crystal & case & theory & remark & result \\
\hline
baddeleyite (zirconia) & pair made of nitrogen on the oxygen site and magnesium on the zirconium site (N_O–Mg_Zr), charge 0, spin 1/2, on the O site with 3 Zr at a mean 2.09 Å, about C1 symmetry, nucleus: O with 3 Zr at 2.15 to 2.22 Å and 1 Mg at 2.28 Å, 2.68 Å from the atom with the most spin & r2SCAN on HSE06 geometries & the sign means little, as η is near 1 & ¹⁷O quadrupole coupling constant 0.80 MHz \\
monoclinic hafnium oxide & pair made of tungsten on the hafnium site and calcium on the hafnium site (W_Hf–Ca_Hf), charge -1, spin 1/2, about C1 symmetry, nucleus: O with 1 W at 1.90 Å, 1 Hf at 2.07 Å and 1 Ca at 2.38 Å, 1.9 Å from the atom with the most spin & DD-PBE0 on HSE06 geometries & the sign means little, as η is near 1 & ¹⁷O quadrupole coupling constant -3.07 MHz \\
alpha-alumina & pair made of zinc on the aluminum site and germanium on the aluminum site (Zn_Al–Ge_Al), charge -1, spin 1/2, about C3 symmetry, nucleus: O with 3 Al at 1.82 to 1.93 Å and 1 Ge at 2.07 Å, 2.07 Å from the atom with the most spin, mean of 3 alike & r2SCAN on HSE06 geometries & this charge is never the stable one & ¹⁷O quadrupole coupling constant 2.34 MHz; net unpaired spin inside the atomic Voronoi polyhedron 0.119 electrons \\